Calculated properties

Q: What does DFT-LDA give for Ca$_2$N$_2$H [C2/c] (remark: doubtful: it includes the strain energy of another functional's geometry)?
A: The formation energy is -0.93 eV per atom.

Task: estimate the DFT (PBEsol) result for Hf5TiIn2 [C222].
Answer: shear modulus (Hill average) 61.94 GPa, Young's modulus (Hill average) 157.0 GPa, highest zone-centre vibration of the computed cell 212.0 cm⁻¹, energy of mixing from Ti3In and Hf3In in the I4/mmm structure 15.64 meV/atom, Poisson's ratio (Hill average) 0.268 and longitudinal speed of sound in a polycrystal 4.063 km/s

Q: What does SevenNet-0 (machine-learned potential) give for Ga$_3$Ti$_4$ [P6/mmm] (remark: without LO-TO splitting)?
A: The highest zone-center phonon is 277 cm⁻¹.

Q: What does DFT-LDA give for Pd$_2$PtZn [P4/mmm] (remark: doubtful)?
A: The mean Fermi velocity is 3.773 10⁵ m/s.